Calculated properties

Calculations on A15 V3Ga [Pm-3n] with HSE12s yield a volume of 13.2 Å^3/atom.
With r2SCAN, we obtain for Cd₂Hg₂SSeTe₂ [Amm2] a volume of 31.2 Å^3/atom.